Within optB88-vdW//rev-vdW-DF2, CH₃C(C)CCH* → CH₃CC* + CHC* on Ru(0001) (remark: the same calculation in rev-vdW-DF2 missed its lab check) is found to have an activation barrier from the adsorbed reactant of 1.32 eV.

Mo(C₆H₆)(CO)* → Mo(C₆H₆)* + CO* on Mo(110) was studied in RPBE//rev-vdW-DF2 (remark: close to its periodic image, so may depend on the cell's size; an earlier saddle may be higher), where its activation barrier from the adsorbed reactant equals 0.51 eV.